Simulation summary

hybrid DFT (HSE06) run on Ga-Zn-O in the amorphous phase (Ga:Zn at. ratio 5:1), O vacancy (charge +1; the missing O was bonded to 3 Ga; nearest metals Ga at 1.8 Å, Ga at 1.9 Å, Ga at 2.5 Å, Zn at 3.1 Å and Ga at 3.4 Å) (remark: not checked against measurements; a learned potential made the glass) finished: energy with respect to the mean of the two adjacent charge states (positive means this state is never stable) = 1.25 eV
hybrid DFT (HSE06) run on amorphous In-Zn oxide (In:Zn = 5:1), O vacancy (charge +1; the missing O was bonded to 2 In and 1 Zn; nearest metals In at 1.6 Å, Zn at 2.1 Å, In at 2.5 Å, In at 2.6 Å and Zn at 2.7 Å) (remark: not checked against measurements; a learned potential made the glass; it may ionize in a larger cell) finished: energy with respect to the mean of the two adjacent charge states (positive means this state is never stable) = 2.44 eV
hybrid DFT (HSE06) run on amorphous 2:3:1 indium-gallium-zinc oxide, O vacancy (charge +1; the missing O was bonded to 2 In and 1 Ga; nearest metals Ga at 1.6 Å, In at 2.5 Å, In at 2.6 Å, Zn at 2.9 Å and Ga at 2.9 Å) (remark: not checked against measurements; a learned potential made the glass) finished: energy with respect to the mean of the two adjacent charge states (positive means this state is never stable) = 0.71 eV
hybrid DFT (HSE06) run on amorphous InGaZnO4, O vacancy holding two H (charge +1; as two H on metals; the missing O was bonded to 2 In, 1 Ga and 1 Zn; nearest metals In at 2.1 Å, Zn at 2.2 Å, Ga at 2.3 Å, In at 2.7 Å and Zn at 3.1 Å) (remark: not checked against measurements; a learned potential made the glass; the structure isn't a minimum in HSE06) finished: energy with respect to the mean of the two adjacent charge states (positive means this state is never stable) = 2.17 eV
hybrid DFT (HSE06) run on amorphous 1:3:6 indium-gallium-zinc oxide, O vacancy (charge +1; the missing O was bonded to 2 Ga and 1 Zn; nearest metals Ga at 1.7 Å, Zn at 2.6 Å, Zn at 3.1 Å, Ga at 3.2 Å and Zn at 3.5 Å) (remark: not checked against measurements; a learned potential made the glass) finished: energy with respect to the mean of the two adjacent charge states (positive means this state is never stable) = 0.32 eV
hybrid DFT (HSE06) run on In-Ga-O in the amorphous phase (In:Ga at. ratio 1:5), O vacancy holding one H (charge 0; as H on metal; the missing O was bonded to 1 In and 2 Ga; nearest metals Ga at 1.9 Å, In at 2.1 Å, Ga at 2.1 Å, Ga at 3.1 Å and Ga at 3.6 Å) (remark: not checked against measurements; a learned potential made the glass) finished: energy with respect to the mean of the two adjacent charge states (positive means this state is never stable) = 0.53 eV
hybrid DFT (HSE06) run on In-Ga-O in the amorphous phase (In:Ga at. ratio 1:1), O vacancy (charge +1; the missing O was bonded to 3 In; nearest metals In at 2.0 Å, In at 2.0 Å, In at 2.4 Å, Ga at 3.2 Å and In at 3.5 Å) (remark: not checked against measurements; a learned potential made the glass) finished: energy with respect to the mean of the two adjacent charge states (positive means this state is never stable) = 0.70 eV
hybrid DFT (HSE06) run on amorphous 3:1:1 indium-gallium-zinc oxide, O vacancy (charge +1; the missing O was bonded to 3 In; nearest metals In at 1.9 Å, In at 2.1 Å, In at 2.7 Å, Zn at 3.2 Å and In at 3.6 Å) (remark: not checked against measurements; a learned potential made the glass) finished: energy with respect to the mean of the two adjacent charge states (positive means this state is never stable) = 1.04 eV
hybrid DFT (HSE06) run on amorphous 1:2:1 indium-gallium-zinc oxide, O vacancy (charge +1; the missing O was bonded to 1 In, 2 Ga and 1 Zn; nearest metals Ga at 1.9 Å, Zn at 2.0 Å, In at 2.3 Å, Ga at 2.5 Å and Ga at 3.1 Å) (remark: not checked against measurements; a learned potential made the glass) finished: energy with respect to the mean of the two adjacent charge states (positive means this state is never stable) = 1.76 eV
hybrid DFT (HSE06) run on amorphous In-Ga-Zn oxide (In:Ga:Zn = 3:1:2), O vacancy holding one H (charge 0; as H on metal; the missing O was bonded to 3 In; nearest metals In at 2.0 Å, In at 2.2 Å, In at 2.4 Å, Zn at 3.4 Å and Zn at 3.5 Å) (remark: not checked against measurements; a learned potential made the glass; it may ionize in a larger cell) finished: energy with respect to the mean of the two adjacent charge states (positive means this state is never stable) = 0.50 eV
hybrid DFT (HSE06) run on amorphous 2:1:2 indium-gallium-zinc oxide, O vacancy (charge +1; the missing O was bonded to 1 In and 3 Zn; nearest metals In at 2.2 Å, Zn at 2.2 Å, Zn at 2.3 Å, Zn at 2.5 Å and Zn at 3.7 Å) (remark: not checked against measurements; a learned potential made the glass; it may ionize in a larger cell) finished: energy with respect to the mean of the two adjacent charge states (positive means this state is never stable) = 0.75 eV
hybrid DFT (HSE06) run on amorphous Ga-Zn oxide (Ga:Zn = 2:1), O vacancy (charge +1; the missing O was bonded to 2 Ga and 1 Zn; nearest metals Ga at 1.6 Å, Zn at 2.0 Å, Ga at 2.5 Å, Zn at 2.9 Å and Ga at 3.1 Å) (remark: not checked against measurements; a learned potential made the glass) finished: energy with respect to the mean of the two adjacent charge states (positive means this state is never stable) = 0.36 eV
hybrid DFT (HSE06) run on amorphous In-Ga-Zn oxide (In:Ga:Zn = 2:1:1), O vacancy (charge +1; the missing O was bonded to 1 In, 1 Ga and 1 Zn; nearest metals Ga at 1.7 Å, In at 1.9 Å, Zn at 2.0 Å, Ga at 3.2 Å and Zn at 3.5 Å) (remark: not checked against measurements; a learned potential made the glass) finished: energy with respect to the mean of the two adjacent charge states (positive means this state is never stable) = 1.27 eV
hybrid DFT (HSE06) run on amorphous 3:2:1 indium-gallium-zinc oxide, O vacancy holding one H (charge 0; as H on metal; the missing O was bonded to 2 In, 1 Ga and 1 Zn; nearest metals Ga at 1.9 Å, In at 2.4 Å, Zn at 2.5 Å, In at 2.6 Å and In at 3.6 Å) (remark: not checked against measurements; a learned potential made the glass; it may ionize in a larger cell) finished: energy with respect to the mean of the two adjacent charge states (positive means this state is never stable) = 1.20 eV
hybrid DFT (HSE06) run on amorphous 1:3:2 indium-gallium-zinc oxide, O vacancy holding one H (charge 0; as H on metal; the missing O was bonded to 2 Ga and 1 Zn; nearest metals Ga at 1.7 Å, Ga at 1.8 Å, Zn at 2.0 Å, Ga at 3.5 Å and Zn at 3.6 Å) (remark: not checked against measurements; a learned potential made the glass) finished: energy with respect to the mean of the two adjacent charge states (positive means this state is never stable) = 0.97 eV
hybrid DFT (HSE06) run on amorphous In-Ga-Zn oxide (In:Ga:Zn = 2:1:3), O vacancy (charge +1; the missing O was bonded to 3 In and 1 Zn; nearest metals Zn at 1.9 Å, In at 2.1 Å, In at 2.6 Å, In at 2.6 Å and In at 3.2 Å) (remark: not checked against measurements; a learned potential made the glass; it may ionize in a larger cell) finished: energy with respect to the mean of the two adjacent charge states (positive means this state is never stable) = 0.34 eV
hybrid DFT (HSE06) run on amorphous Ga2O3, O vacancy (charge +1; the missing O was bonded to 3 Ga; nearest metals Ga at 1.7 Å, Ga at 1.9 Å, Ga at 2.1 Å, Ga at 3.0 Å and Ga at 3.5 Å) (remark: not checked against measurements; a learned potential made the glass) finished: energy with respect to the mean of the two adjacent charge states (positive means this state is never stable) = 1.58 eV
hybrid DFT (HSE06) run on amorphous 4:2:3 indium-gallium-zinc oxide, O vacancy (charge +1; the missing O was bonded to 4 In; nearest metals In at 2.2 Å, In at 2.3 Å, In at 2.4 Å, In at 2.5 Å and In at 3.2 Å) (remark: not checked against measurements; a learned potential made the glass; it may ionize in a larger cell) finished: energy with respect to the mean of the two adjacent charge states (positive means this state is never stable) = 1.15 eV
hybrid DFT (HSE06) run on amorphous 5:1:6 indium-gallium-zinc oxide, O vacancy (charge +1; the missing O was bonded to 2 In and 2 Zn; nearest metals Zn at 2.0 Å, In at 2.0 Å, In at 2.1 Å, Zn at 2.2 Å and Zn at 3.1 Å) (remark: not checked against measurements; a learned potential made the glass; it may ionize in a larger cell) finished: energy with respect to the mean of the two adjacent charge states (positive means this state is never stable) = 1.59 eV
hybrid DFT (HSE06) run on amorphous In-Ga-Zn oxide (In:Ga:Zn = 1:1:2), O vacancy holding one H (charge 0; as H on metal; the missing O was bonded to 2 Ga and 1 Zn; nearest metals Ga at 1.9 Å, Zn at 2.5 Å, Ga at 2.7 Å, Zn at 3.1 Å and Zn at 3.2 Å) (remark: not checked against measurements; a learned potential made the glass) finished: energy with respect to the mean of the two adjacent charge states (positive means this state is never stable) = 1.17 eV
hybrid DFT (HSE06) run on amorphous 1:4:1 indium-gallium-zinc oxide, O vacancy (charge +1; the missing O was bonded to 3 Ga and 1 Zn; nearest metals Ga at 1.7 Å, Ga at 2.0 Å, Ga at 2.4 Å, Zn at 2.6 Å and Ga at 3.6 Å) (remark: not checked against measurements; a learned potential made the glass) finished: energy with respect to the mean of the two adjacent charge states (positive means this state is never stable) = 0.93 eV
hybrid DFT (HSE06) run on In-Zn-O in the amorphous phase (In:Zn at. ratio 1:5), O vacancy (charge +1; the missing O was bonded to 4 Zn; nearest metals Zn at 1.8 Å, Zn at 2.1 Å, Zn at 2.3 Å, Zn at 2.6 Å and Zn at 3.6 Å) (remark: not checked against measurements; a learned potential made the glass; it may ionize in a larger cell) finished: energy with respect to the mean of the two adjacent charge states (positive means this state is never stable) = 0.96 eV
hybrid DFT (HSE06) run on amorphous Ga-Zn oxide (Ga:Zn = 1:1), O vacancy (charge +1; the missing O was bonded to 2 Ga and 1 Zn; nearest metals Ga at 1.8 Å, Zn at 2.0 Å, Ga at 2.7 Å, Ga at 3.5 Å and Ga at 3.6 Å) (remark: not checked against measurements; a learned potential made the glass) finished: energy with respect to the mean of the two adjacent charge states (positive means this state is never stable) = 0.64 eV
hybrid DFT (HSE06) run on In-Ga-O in the amorphous phase (In:Ga at. ratio 2:1), O vacancy (charge +1; the missing O was bonded to 3 In and 1 Ga; nearest metals In at 1.9 Å, In at 2.1 Å, Ga at 2.2 Å, In at 2.7 Å and Ga at 3.3 Å) (remark: not checked against measurements; a learned potential made the glass) finished: energy with respect to the mean of the two adjacent charge states (positive means this state is never stable) = 0.83 eV
hybrid DFT (HSE06) run on amorphous In2O3, O vacancy (charge +1; the missing O was bonded to 4 In; nearest metals In at 1.9 Å, In at 2.2 Å, In at 2.3 Å, In at 2.6 Å and In at 3.6 Å) (remark: not checked against measurements; a learned potential made the glass; it may ionize in a larger cell) finished: energy with respect to the mean of the two adjacent charge states (positive means this state is never stable) = 0.91 eV
hybrid DFT (HSE06) run on amorphous 1:1:4 indium-gallium-zinc oxide, O vacancy holding one H (charge 0; as H on metal; the missing O was bonded to 4 Zn; nearest metals Zn at 1.5 Å, Zn at 2.3 Å, Zn at 2.9 Å, Zn at 3.1 Å and Zn at 3.2 Å) (remark: not checked against measurements; a learned potential made the glass; it may ionize in a larger cell) finished: energy with respect to the mean of the two adjacent charge states (positive means this state is never stable) = 0.71 eV
hybrid DFT (HSE06) run on In-Ga-O in the amorphous phase (In:Ga at. ratio 1:2), O vacancy (charge +1; the missing O was bonded to 1 In and 2 Ga; nearest metals Ga at 1.7 Å, In at 1.9 Å, Ga at 2.3 Å, In at 2.7 Å and Ga at 3.5 Å) (remark: not checked against measurements; a learned potential made the glass) finished: energy with respect to the mean of the two adjacent charge states (positive means this state is never stable) = 0.82 eV
hybrid DFT (HSE06) run on In-Zn-O in the amorphous phase (In:Zn at. ratio 1:2), O vacancy (charge +1; the missing O was bonded to 3 Zn; nearest metals Zn at 1.7 Å, Zn at 1.8 Å, Zn at 2.1 Å, Zn at 2.9 Å and Zn at 3.2 Å) (remark: not checked against measurements; a learned potential made the glass; it may ionize in a larger cell) finished: energy with respect to the mean of the two adjacent charge states (positive means this state is never stable) = 0.26 eV